DFT results

[r2SCAN+rVV10 with PBEsol's Born charges and ε∞] Ruddlesden-Popper Ca3Zr2O7, (001) film at +2% biaxial strain, space group Cmc21, the ideal Ruddlesden-Popper cell's axes a ≤ b, single domain at 0 K and fixed strain (remark: not checked against measurements): mean static permittivity = 28.5, static permittivity normal to the film = 19.7, static permittivity along a = 32.9, static permittivity along b = 32.9, static permittivity along c = 19.7
[r2SCAN] amorphous In-Ga-Zn oxide (In:Ga:Zn = 3:1:2), O atom (bonded to 4 In; 3.61 Å from the defect) at interstitial H (charge -1; as a hydroxyl; nearest metals In at 2.4 Å, In at 2.5 Å, Ga at 2.6 Å, Zn at 2.7 Å and Zn at 2.8 Å) (remark: such values missed their lab check; a learned potential made the glass; metals trap two of the electrons, and in HSE06 such forms are almost never as stable as charge +1): quadrupole coupling C_Q of ¹⁷O = -0.90 MHz, field-gradient asymmetry η = 0.33
[r2SCAN+rVV10] bare (110)-oriented tungsten surface, Cl atom (in Cl3MoO; bonded to Mo, and to 3 W of the surface) of the adsorbed product of the step MoOCl4 → MoOCl3* + Cl*, at a coverage of 0.88/nm² (remark: not fully relaxed in its magnetic state; the product may have lower forms): bond length Cl-Mo = 2.56 Å, shortest bond length Cl-W (to the surface) = 2.53 Å, longest bond length Cl-W (to the surface) = 2.89 Å, height above the adsorbate-free surface's top heavy atom = 2.1 Å
[r2SCAN] corundum (Al2O3), C substitutional on O paired with a Cl substitutional on O, defect charge of +1 (remark: such values missed their lab check, which had only other elements): initial-state Al 2p binding-energy shift from the perfect crystal (one atom 3.7 Å from the defect's centre) = 0.75 eV